Calculated properties

Sn3PdP4 [Pc] | vdW-DF2 (remark: doubtful: it includes the strain energy of another functional's geometry) | total-energy difference E − E(ordered I-42m): 23.68 meV atom⁻¹
GaZn2AgS4 [Ama2] | r²SCAN-L (remark: doubtful: it includes the strain energy of another functional's geometry) | total-energy difference E − E(ordered I-42m): 44.52 meV atom⁻¹
TlHg2LiTe4 [P1] | GGA-PBEsol | total-energy difference E − E(ordered I-42m): 1.663 meV atom⁻¹
Ag2MgGeSe4 [C2] | GGA-PBEsol | total-energy difference E − E(ordered I-42m): -13.74 meV atom⁻¹
ZnCdCa2Se4 [Amm2] | DFT-LDA (remark: doubtful: it includes the strain energy of another functional's geometry) | total-energy difference E − E(ordered I-42m): 9.174 meV atom⁻¹
CdCu2SiS4 [C2] | PET-OMat-S (machine-learned potential) | total-energy difference E − E(ordered I-42m): 19.54 meV atom⁻¹
InCd2NaS4 [Pmm2] | B1WC (remark: doubtful: it includes the strain energy of another functional's geometry) | total-energy difference E − E(ordered I-42m): 54.08 meV atom⁻¹
ScCuMg2S4 [Amm2] | PET-OMAD-S (machine-learned potential) | total-energy difference E − E(ordered I-42m): 43.56 meV atom⁻¹
AgCuIn2S4 [Ama2] | GGA-PBEsol | total-energy difference E − E(ordered I-42m): 28.76 meV atom⁻¹
Cu3AsSe4 [Pmm2] | PET-MAD-S 1.6 (machine-learned potential) | total-energy difference E − E(ordered I-42m): 53.02 meV atom⁻¹
Cu2ZnSiTe4 [Aem2] | PBE0 (remark: doubtful: it includes the strain energy of another functional's geometry) | total-energy difference E − E(ordered I-42m): 4.965 meV atom⁻¹
ZnCu2GeS4 [Ama2] | DFT-LDA (remark: doubtful: it includes the strain energy of another functional's geometry) | total-energy difference E − E(ordered I-42m): 5.438 meV atom⁻¹
GaCu2AgTe4 [Pmm2] | MS-PBEl (remark: doubtful: it includes the strain energy of another functional's geometry) | total-energy difference E − E(ordered I-42m): 8.187 meV atom⁻¹
GaCuZn2Se4 [Amm2] | HSE (remark: doubtful: it includes the strain energy of another functional's geometry) | total-energy difference E − E(ordered I-42m): 49.45 meV atom⁻¹
Li2HgBr4 [I-4] | PBEsol+D3(BJ) (remark: doubtful: it includes the strain energy of another functional's geometry) | total-energy difference E − E(ordered I-42m): -2.201 meV atom⁻¹
CuZn2AlTe4 [C2] | r²SCAN0 (remark: doubtful: it includes the strain energy of another functional's geometry) | total-energy difference E − E(ordered I-42m): 0.983 meV atom⁻¹
Cu2HgSnTe4 [Aem2] | BEEF-vdW | total-energy difference E − E(ordered I-42m): 8.262 meV atom⁻¹
ScCd2CuTe4 [Aem2] | WC (remark: doubtful: it includes the strain energy of another functional's geometry) | total-energy difference E − E(ordered I-42m): 7.679 meV atom⁻¹
AgCd2AlSe4 [Amm2] | r²SCAN | total-energy difference E − E(ordered I-42m): 92.63 meV atom⁻¹
MgHg3Se4 [Amm2] | GGA-PBEsol | total-energy difference E − E(ordered I-42m): -1.753 meV atom⁻¹
LiCuAg2Cl4 [Pmm2] | DFT-LDA | total-energy difference E − E(ordered I-42m): 0.258 meV atom⁻¹
Cu4Lu3YC4 [Amm2] | GAM (remark: doubtful: it includes the strain energy of another functional's geometry) | total-energy difference E − E(ordered I-42m): 0.274 meV atom⁻¹
LiZn2ScO4 [Aem2] | HSE | total-energy difference E − E(ordered I-42m): 13.64 meV atom⁻¹
AgLi2NaI4 [Aem2] | DFT-LDA (remark: doubtful: it includes the strain energy of another functional's geometry) | total-energy difference E − E(ordered I-42m): -0.707 meV atom⁻¹
HgCu2GeTe4 [C2] | GGA-PBEsol | total-energy difference E − E(ordered I-42m): 13.74 meV atom⁻¹
Cu2ZnGeTe4 [Ama2] | PBE0 (remark: doubtful: it includes the strain energy of another functional's geometry) | total-energy difference E − E(ordered I-42m): 3.837 meV atom⁻¹
Li2HgSiSe4 [Ama2] | r²SCAN | total-energy difference E − E(ordered I-42m): 5.625 meV atom⁻¹
AgZn2GaO4 [C2] | GGA-PBEsol (remark: doubtful: it relaxed to a cell whose proportions differ from the given one's by over 8%) | total-energy difference E − E(ordered I-42m): 14.03 meV atom⁻¹
CdCu2GeSe4 [P1] | B3PW91 (remark: doubtful: it includes the strain energy of another functional's geometry) | total-energy difference E − E(ordered I-42m): 16.98 meV atom⁻¹
Cd2GeSe4 [Aem2] | r²SCAN | total-energy difference E − E(ordered I-42m): 69.61 meV atom⁻¹
Cu2MgCl4 [Aem2] | PBEsol+D3(BJ) (remark: doubtful: it includes the strain energy of another functional's geometry) | total-energy difference E − E(ordered I-42m): 22.34 meV atom⁻¹
Mg4SSe2Te [C2] | PET-OMat-S (machine-learned potential) | total-energy difference E − E(ordered I-42m): 5.167 meV atom⁻¹